Simulation summary

compound & space group & case & functional & result \\
\hline
ZnCd$_4$SeTe$_4$ & I-4m2, No. 119 & biaxial ε$_∥$ = -2.25%, (001) plane & PET-MAD-S 1.6 (machine-learned potential) & energy difference ΔE with respect to the unstrained lattice 4.788 meV per atom; direction-averaged in-plane stress σ$_{ip}$ (positive for tension) -1.072 GPa \\
InSc$_3$O & Pm-3m, No. 221 & - & r²SCAN+rVV10 & average volume per atom 17 Å³/atom \\
Ti5W4 & P-3m1 & - & PET-MAD-S 1.6 (machine-learned potential) & Hill-averaged shear modulus G$_H$ 17.80 GPa; polycrystalline Young's modulus (Hill) 51.53 GPa; elastic modulus C$_{11}$ 200.6 GPa; elastic modulus C$_{12}$ 149.8 GPa; elastic modulus C$_{13}$ 142.6 GPa; elastic modulus C$_{33}$ 210.0 GPa \\
AuAsS$_2$ & Pm, No. 6 & constrained to the AuPS$_2$ lattice & rev-vdW-DF2 & lowest Γ-point phonon frequency excluding acoustic modes (imaginary reported as negative) 60.32 cm^-1 \\